Simulation summary

Fe2PtCl8 (C2/m) by r2SCAN+U+rVV10 -> D_calc 3.39 g/cc, ΔE vs. competing phases 137 meV atom⁻¹
CaCu₄Ge₂ (I4/mcm) by r²SCAN -> D_calc 6.75 g/cc, ΔE vs. competing phases 68 meV atom⁻¹, atomization energy per atom 3.86 eV/atom, density of states at the Fermi level 0.27 per eV per atom
ZnAl₂SiSb₄ (I-42m) by HSE06+D3 -> volume 27 Å3/atom
beta-KBiS₂ by HSEsol -> formation enthalpy -0.9 eV/atom
Sr₂CuO₂Cl₂ (I4/mmm) by r²SCAN -> D_calc 4.58 g/cc, ΔE vs. competing phases -21 meV atom⁻¹, atomization energy per atom 4.63 eV/atom
InCl (Fm-3m) by GGA-PBE -> D_calc 3.69 g/cc, ΔE vs. competing phases 27 meV atom⁻¹, atomization energy per atom 2.71 eV/atom; vs observed: InCl (P213): density 4180 kg/m³, or 4.18 g/cm³ (298 K), cohesive energy 2.95 eV per atom
RhPS (Pca2₁) by HSE06 -> theoretical lowest direct bandgap 2.54 eV
ZnPt(CN)₆ (Fm-3m) by r²SCAN -> D_calc 2.34 g/cc, ΔE vs. competing phases 391 meV atom⁻¹, atomization energy per atom 5.53 eV/atom
CsAuClF₂ (C2/m) by r2SCAN+rVV10 -> theoretical lowest direct bandgap 1.73 eV
TiF₄ (I-4) by r²SCAN -> formation enthalpy -3.6 eV/atom; vs observed: TiF4 (amorphous): formation enthalpy -1649.3 kJ/mol (298 K)
Rb₂HfS₃ (C2/m) by GGA-PBE -> D_calc 3.50 g/cc, ΔE vs. competing phases -133 meV atom⁻¹, atomization energy per atom 4.29 eV/atom
LuOF (R-3m) by r2SCAN+D4 -> D_calc 8.50 g/cc, ΔE vs. competing phases 124 meV atom⁻¹
Pd₂CuSn (P4/mmm) by r²SCAN -> volume 15 Å3/atom
TaCrGe (P-62m), NSP calculation by r²SCAN -> elastic shear modulus 112 GPa, modulus of elasticity 287 GPa
GaTaO4 (P21212) by r²SCAN -> net magnetization 0.0 μB per atom
BiGaO3 (Cm) by r2SCAN+U -> net magnetization 0.0 μB per atom